Simulation summary

With HSE, we obtain for Ga5Sc3O12 (space group P21/m, monoclinic) a formation enthalpy of -2.63 eV per atom.
With r²SCAN, we obtain for ordered Cs0.5Rb0.5 (space group Pmma, orthorhombic) a formation enthalpy of -0.02 eV per atom.
With LDA, we obtain for NaTa7Sn2C6 (space group R3m) a formation enthalpy of -0.58 eV per atom.
With r²SCAN, we obtain for SrCa2Te2I2 (space group R-3m) a formation enthalpy of -1.93 eV per atom.
Calculations on Sr3B2N4 (space group I4/mmm, tetragonal) with r²SCAN yield a formation enthalpy of -1.14 eV per atom.
Calculations on Ca9(HTe)(OH)17 (space group Cm) with r²SCAN+rVV10 yield a formation enthalpy of -1.94 eV per atom.
Calculations on Ba6La2Al3IrO15 (space group Cmc21) with r²SCAN yield a formation enthalpy of -3.06 eV per atom.
Calculations on NiHfGe (space group Pnma, orthorhombic) with r²SCAN yield a formation enthalpy of -0.77 eV per atom.
Calculations on Sr3P2H4 (space group C2/m) with r²SCAN+rVV10 yield a formation enthalpy of -0.78 eV per atom.
With HSE, we obtain for MgLi4Sb2 (space group R-3m, rhombohedral) a formation enthalpy of -0.67 eV per atom.
With r²SCAN, we obtain for TaSr2N3 (space group Cmc21, orthorhombic) a formation enthalpy of -1.36 eV per atom.
With r²SCAN, we obtain for Ca4SiN4 (space group P-1, triclinic) a formation enthalpy of -1.24 eV per atom.
Calculations on AsPSe3 (space group P21/c, monoclinic) with r²SCAN+D4 yield a formation enthalpy of -0.05 eV per atom.
Calculations on Ac2Pd2O7 (space group Fd-3m) with r²SCAN yield a formation enthalpy of -1.94 eV per atom.
Calculations on CsTaTeO6 (space group P4122) with r²SCAN yield a formation enthalpy of -2.17 eV per atom.
With vdW-DF-cx, we obtain for aluminium monotelluride (space group R-3m, rhombohedral) a formation enthalpy of -0.33 eV per atom.
With GGA-PBEsol, we obtain for Ir3Os5Ta24 (space group Im-3, cubic) a formation enthalpy of -0.38 eV per atom.
With HSE06+D3, we obtain for In4CuSbF20 (space group P-1, triclinic) a formation enthalpy of -2.37 eV per atom.
Experiment gives SnSe (Pnma) a formation enthalpy of -88.6 kJ/mol, or -0.459 eV/atom. Calculations on alpha-SnSe (space group Pnma) with optB86b-vdW yield a formation enthalpy of -0.47 eV per atom.
With HSEsol, we obtain for Zn30OTe24S5 (space group P1, triclinic) a formation enthalpy of -0.63 eV per atom.
Calculations on Co2SrO4 (space group Pnma, orthorhombic) with r²SCAN yield a formation enthalpy of -1.78 eV per atom.
With r²SCAN, we obtain for PdHf24Ti7O64 (space group Cm) a formation enthalpy of -3.55 eV per atom.
With r²SCAN+rVV10, we obtain for Ba4AsTe2Br (space group R-3m, rhombohedral) a formation enthalpy of -1.89 eV per atom.
Calculations on Cd3V10C5 (space group P-3m1, trigonal) with r²SCAN yield a formation enthalpy of -0.43 eV per atom.